First-principles data

* LiPd6Bi [P4/mmm]: r2SCAN meta-GGA perceptual lightness L* 84, CIELAB a* 1, colour coordinate b* 2, C* (CIELAB color) 2
* BaSrCa2Au [P4/mmm]: r2SCAN meta-GGA perceptual lightness L* 82, CIELAB a* 5, colour coordinate b* 4, C* (CIELAB color) 7
* LaMn2P2 [I4/mmm]: r2SCAN meta-GGA perceptual lightness L* 71, CIELAB a* -1, colour coordinate b* 1, C* (CIELAB color) 1
* AgSnTeSe [R-3m]: r2SCAN+rVV10 perceptual lightness L* 70, CIELAB a* -6, colour coordinate b* 3, C* (CIELAB color) 7
* Ca2Mg3Ga2 [C2/m]: r2SCAN meta-GGA perceptual lightness L* 86, CIELAB a* -2, colour coordinate b* 6, C* (CIELAB color) 6
* La2Zn5Al3 [P-4m2]: r2SCAN meta-GGA perceptual lightness L* 82, CIELAB a* -2, colour coordinate b* 2, C* (CIELAB color) 3
* La2MgNi3Sb4 [P-4m2]: r2SCAN meta-GGA perceptual lightness L* 75, CIELAB a* -1, colour coordinate b* 5, C* (CIELAB color) 6
* LaZnIn5 [P4/mmm]: r2SCAN meta-GGA perceptual lightness L* 88, CIELAB a* 0.00, colour coordinate b* 6, C* (CIELAB color) 6
* Nb6Rh5Ir [Immm]: r2SCAN meta-GGA perceptual lightness L* 83, CIELAB a* -2, colour coordinate b* 0.00, C* (CIELAB color) 2
* Sr2Ca3Ag2 [C2/m]: r2SCAN meta-GGA perceptual lightness L* 89, CIELAB a* -3, colour coordinate b* 8, C* (CIELAB color) 9
* NiRhO4 [Cmmm]: r2SCAN+U perceptual lightness L* 72, CIELAB a* 1, colour coordinate b* 23, C* (CIELAB color) 23
* Pd2Ag2Au7 [Immm]: r2SCAN meta-GGA perceptual lightness L* 81, CIELAB a* -1, colour coordinate b* 6, C* (CIELAB color) 6
* ThMgGe2 [I4/mmm]: r2SCAN meta-GGA perceptual lightness L* 77, CIELAB a* 1, colour coordinate b* -6, C* (CIELAB color) 6
* YFe2Si2B [P4/mmm]: r2SCAN meta-GGA perceptual lightness L* 72, CIELAB a* 4, colour coordinate b* 4, C* (CIELAB color) 6
* Fe3Rh4 [I4/mmm]: r2SCAN meta-GGA perceptual lightness L* 82, CIELAB a* 2, colour coordinate b* 2, C* (CIELAB color) 3
* LaMg2AuSn [I4mm]: r2SCAN meta-GGA perceptual lightness L* 79, CIELAB a* 4, colour coordinate b* 0.00, C* (CIELAB color) 4
* Sr2Cu4InSn3 [P-4m2]: r2SCAN meta-GGA perceptual lightness L* 78, CIELAB a* 4, colour coordinate b* 15, C* (CIELAB color) 16
* LaMgPt4 [F-43m]: r2SCAN meta-GGA perceptual lightness L* 78, CIELAB a* 0.00, colour coordinate b* 0.00, C* (CIELAB color) 0.00
* WNi9Sn2 [P4/mmm]: r2SCAN meta-GGA perceptual lightness L* 81, CIELAB a* 2, colour coordinate b* 0.00, C* (CIELAB color) 2
* Pt2As [C2/m]: r2SCAN meta-GGA perceptual lightness L* 80, CIELAB a* 2, colour coordinate b* 2, C* (CIELAB color) 3
* Au4Ga4Sn3 [Immm]: r2SCAN meta-GGA perceptual lightness L* 91, CIELAB a* 1, colour coordinate b* 0.00, C* (CIELAB color) 1
* Pu2AsS [R-3m]: r2SCAN meta-GGA perceptual lightness L* 65, CIELAB a* -4, colour coordinate b* 6, C* (CIELAB color) 7
* Hf4CuSnC2 [P-6m2]: r2SCAN meta-GGA perceptual lightness L* 74, CIELAB a* -4, colour coordinate b* 3, C* (CIELAB color) 5
* Ta2Ru5SnB2 [P4/mbm]: r2SCAN meta-GGA perceptual lightness L* 77, CIELAB a* 1, colour coordinate b* 0.00, C* (CIELAB color) 1